DFT results

Formula & Space group & Case & Functional & Result \\
\hline
ScNaKF$_{5}$ & C2/c & - & r²SCAN & effective mass of electrons at an angle of 14° to the crystallographic c axis 0.99 mₑ; CB effective mass m$_{e}$* at 14° from the a* direction 1.7 mₑ; effective mass of electrons along the crystallographic b axis 1.8 mₑ \\
MnNbOF5·4H2O & P2_1 & - & HSE06 & magnitude of the largest Mn magnetic moment within atomic spheres 4.24 μB \\
Gd$_{3}$ONTe$_{2}$ & Pnma & - & HSE06 & calculated E$_{gap}$ 1.7 eV \\
ZnRhNiBa & R3m & - & r²SCAN & volume per atom 22 Å³ per atom \\
Ni$_{2}$La$_{4}$C$_{5}$ & Pmm2 & - & r²SCAN & shortest C–C bond length 1.36 Å; shortest Ni–C bond length 2.00 Å; shortest La–C bond length 2.53 Å \\
MgScAlO4 & Imma & - & r²SCAN + spin-orbit coupling & spin splitting ΔE$_{VB}$ 0.00 meV; valence-band linear Rashba/Dresselhaus spin-splitting coefficient 0.00 eV Å; conduction-band spin splitting 0.00 meV; spin-splitting coefficient α for conduction electrons 0.00 eV Å \\
AuPd$_{3}$La$_{2}$As$_{4}$ & P$\bar{4}$m2 & - & r²SCAN & ε$_{2}$^inter(0.5 eV) 52; ε$_{2}$^inter(0.75 eV) 39; ε$_{2}$^inter(1 eV) 33; ε$_{2}$^inter(1.25 eV) 19; ε$_{2}$^inter(1.5 eV) 14; ε$_{2}$^inter(2 eV) 15 \\
Nb$_{2}$Ta$_{3}$Ti$_{2}$ & C2/m & - & r²SCAN & plasma frequency ω$_{p}$ 4.94 eV; v$_{F}$,rms 3.47 ×10⁵ m/s; electrical resistivity times electron MFP 7.57 ×10⁻¹⁶ Ω m²; ω$_{p}$,min 4.70 eV; maximum plasma frequency 5.31 eV; ρ$_{0λ}$ along the best axis 6.70 ×10⁻¹⁶ Ω m² \\
alpha-PbO2-type SnO$_{2}$ & - & - & r²SCAN & effective hole mass parallel to a 3.2 mₑ; m*$_{h}$,b 3.2 mₑ; hole effective mass along [001] 12 mₑ \\
Y6In5Sn & Immm & 119Sn Mössbauer spectrum & r²SCAN & tin isomer shift referenced to SnO$_{2}$ or CaSnO$_{3}$ 2.00 mm/s; quadrupole splitting (QS) at the Sn site -0.28 mm/s; zz component of the Sn electric-field-gradient tensor in its principal axis system 3.21 ×10²¹ V/m²; asymmetry parameter of the electric field gradient at Sn 0.52 \\
CrPd6Au2 & P42/mnm & - & r²SCAN & magnetic moment per atom 0.0 μ_B/atom \\
V3W5 & Im-3m & - & r²SCAN & shortest V–W bond length 2.68 Å; shortest W–W bond length 2.68 Å \\